Calculated properties

Q: What does r²SCAN+U give for MgNb4VO12 in No. 1?
A: The modulus of rigidity (G) is 52.0 GPa, the tensile modulus is 136 GPa, the Poisson's ratio is 0.30, the theoretical density is 4.80 g/cm^3, the bulk modulus B is 115 GPa and the elastic anisotropy (universal index) is 0.59.